First-principles data

Fe2Ni3Ge (P-3m1) | MS2 (remark: doubtful: it includes the strain energy of another functional's geometry) | formation energy per atom -0.10 eV atom⁻¹
Sc₆Sb₄SeS (C2) | WC (remark: doubtful: it includes the strain energy of another functional's geometry) | formation energy per atom -1.28 eV atom⁻¹
HfTi₂SnS₈ (P3m1) | r2SCAN meta-GGA (remark: doubtful: it includes the strain energy of another functional's geometry) | formation energy per atom -1.32 eV atom⁻¹
Ba₆Tc₂N₆O (R3̄) | MS-PBEl (remark: doubtful: it includes the strain energy of another functional's geometry) | formation energy per atom -0.83 eV atom⁻¹
C₄₈H₂₀Cl₄ (P1̄) | rVV10 | formation energy per atom -0.09 eV atom⁻¹
silver cobaltite (R3̄m) | DFT (PBEsol) | formation energy per atom -0.74 eV atom⁻¹
CaCuSb (P6₃/mmc) | DFT (PBEsol) | formation energy per atom -0.68 eV atom⁻¹
Hg₃GeO₄ (P1) | DFT-LDA (remark: doubtful: it includes the strain energy of another functional's geometry) | formation energy per atom -0.96 eV atom⁻¹
In₂Pb (Fm3̄m) | r2SCAN meta-GGA | formation energy per atom 0.09 eV atom⁻¹
Al₂B₂P₃Sb (P3m1) | OFR2 | formation energy per atom -0.08 eV atom⁻¹
Ir2NiSi2 (P3m1) | GAM | formation energy per atom -0.12 eV atom⁻¹
Ba₂ZnGa (Imm2) | r2SCAN meta-GGA | formation energy per atom -0.29 eV atom⁻¹